Computed values

LAK on r2SCAN geometries predicts that an O atom (bonded to 4 Zn; 3.03 Å from the defect) at an O vacancy with one H 2.2 Å away (charge -1; as H on metal; the missing O was bonded to 4 Zn; the metals nearest to the vacant site are Zn at 1.6 Å, Zn at 1.6 Å, Zn at 1.9 Å, Zn at 2.3 Å and Zn at 3.4 Å) in amorphous In-Zn mixed oxide with a molar In-to-Zn ratio of 1:5 (remark: such values missed their lab check; a learned potential made the glass; it may ionize in a larger cell; metals trap two of the electrons, and in HSE06 such forms are almost never as stable as charge +1) has a ¹⁷O C_Q of -3.13 MHz.
optB88-vdW//rev-vdW-DF2 gives the reaction Si2Cl6* → 2 SiCl3* on Si-terminated tetragonal MoSi2(112) precovered with 16.9 Si per nm² (simulation cell of 1.24 nm² in the surface plane) (remark: the same calculation in rev-vdW-DF2 missed its lab check on clean surfaces' barriers; the layer has a lower arrangement that the search missed; the surface itself rearranges; counts from the reactant's rearranged layer; a lower path, on which other bonds change too, may exist; the clean surface's value is doubtful; DFT didn't follow the whole path) a change in transition-state energy from the clean surface, with both energies relative to the gas of 0.18 eV.